First-principles data

Crystal & Space group & Case & Theory & Remark & Result \\
\hline
La6CoIrPt2 & R3 & - & DFT (r2SCAN) & - & principal component of the electric field gradient at the iridium site 0.25 ×10²¹ V/m²; EFG asymmetry parameter η at the Ir site 0.00 \\
YbHgO$_2$ & R-3m & - & DFT (r2SCAN) & - & principal component of the electric field gradient at the mercury site -46.3 ×10²¹ V/m²; EFG asymmetry parameter η at the Hg site 0.01; Hg quadrupolar coupling magnitude 433 MHz; highest Hg NQR frequency 217 MHz \\
ThOSe & P4/nmm & N on O's site, in the growth that favours it most & r²SCAN with HSE06 band edges & - & charge-state 0 formation energy (E$_F$ at the VB maximum) 0.97 eV; charge-state -1 formation energy (E$_F$ at the VB maximum) 0.98 eV \\
CuHgPuO5 & C2/c & - & r²SCAN+U & - & Hg quadrupolar coupling magnitude 551 MHz; highest Hg NQR frequency 284 MHz \\
Ba$_3$Sc$_4$O$_9$ & R-3m & H$_{i}$ defect, in the growth that favours it most & r²SCAN with HSE06 band edges & - & midgap formation energy 1.01 eV \\
InAlSb2 & P-4m2 & Sb vacancy & DD-RSH-CAM & further charges may be stable & trap level E$_t$ − E$_v$ (1-/1+) 0.67 eV; trap depth E$_c$ − E$_t$ (1-/1+) 0.68 eV; trap level E$_t$ − E$_v$ (3-/1-) 1.15 eV; trap depth E$_c$ − E$_t$ (3-/1-) 0.19 eV \\
Ta$_2$MnCoIr$_2$Zn$_2$ & P-4m2 & - & r²SCAN with spin–orbit coupling & - & orbital magnetic moment of manganese with spins along c 0.020 μ_B; orbital moment of Ta for a-axis magnetisation -0.024 μ_B; orbital moment of Mn for a-axis magnetisation 0.024 μ_B \\
La$_2$CoPdN & P4/mmm & - & r²SCAN with spin–orbit coupling & - & orbital magnetic moment of lanthanum with spins along c -0.003 μ_B; orbital magnetic moment of nitrogen with spins along c -0.002 μ_B; orbital moment of La for a-axis magnetisation -0.001 μ_B; orbital moment of N for a-axis magnetisation 0.002 μ_B \\
Ba$_2$CaZn$_2$ & P4/mbm & - & DFT (r2SCAN) & - & cohesive energy E$_c$ 1.92 eV atom⁻¹; D(E$_F$) 0.73 per eV per atom; bare Sommerfeld coefficient 8.60 mJ/(mol K²); density 4.01 g cm⁻³ \\
Fe$_2$Rh$_3$Ir$_3$ & Pmmm & - & DFT (r2SCAN) & - & EFG asymmetry parameter η at the Fe site 0.00 \\
rhombohedral lanthanum aluminum oxide & - & Si$_{Al}$–H$_{i}$ & DFT (r2SCAN) & - & metastable trap level E$_t$ − E$_v$ (0/1+) 2.35 eV \\
LaHgTc$_2$O$_8$ & P-3m1 & - & DFT (r2SCAN) & - & magnetic ordering (Curie) temperature 71 K; mean-field transition temperature T$_{MF}$ 115 K; Curie-Weiss temperature θ$_{CW}$ 115 K; stiffness constant D in the magnon dispersion E = Dq² 331 meV Å²; exchange stiffness parameter 0.52 pJ/m \\